PBEsol gives dicobalt phosphide (Co2P) (No. 225) an elastic constant C44 of 100.0 GPa, a Poisson's ratio (Hill average) of 0.291, a longitudinal speed of sound in a polycrystal of 7.453 km/s, a transverse speed of sound in a polycrystal of 4.044 km/s and an elastic Debye temperature of 602.7 K.